Computed values

r²SCAN+rVV10 run on orthorhombic ScSbS2F2 (#31) finished: formation energy from the elements = -2.23 eV atom⁻¹
HSE06 run on rhombohedral Ba3Sb2S4Te2 (#166) (remark: doubtful: it includes the strain energy of another functional's geometry) finished: formation energy from the elements = -1.29 eV atom⁻¹
PBEsol run on tetragonal Ga4Al2Sb3As3 (#115) finished: formation energy from the elements = -0.20 eV atom⁻¹
BLYP run on monoclinic CoGeSTe (#8) (remark: doubtful: it includes the strain energy of another functional's geometry) finished: formation energy from the elements = 0.10 eV atom⁻¹